Calculated properties

OH-covered a-SiO₂ with 4.1 OH sites per nm², reaction O-H* + AlMe3 → O-AlMe2* + CH4 (first ligand exchange), cell area 1.45 nm²
functional: r2SCAN+rVV10
remark: one patch of a glass that a learned potential made
zero-point correction to the activation barrier (from the adsorbed state): -0.10 eV
zero-point correction to the transition-state energy (relative to the separated reactants): -0.03 eV
zero-point correction to the adsorption energy before reaction: 0.08 eV
zero-point correction to the reaction energy (from the separated reactants to the separated products): 0.04 eV

InGaZnO4 [P2/m], interstitial Zn, Ga and Zn ordered in rows, charge +2, on the In site with 6 O at 2.17 to 2.23 Å, atom: Zn with 4 O at 1.93 to 1.94 Å, 1 In at 2.47 Å, 2 Zn at 2.67 Å and 1 Ga at 2.71 Å, part of the defect
functional: r²SCAN
remark: metastable, as the same atoms form a lower defect
Bader charge of Zn (ground state): 1.19 e
change in the Bader charge of Zn (from the perfect crystal): -0.14 e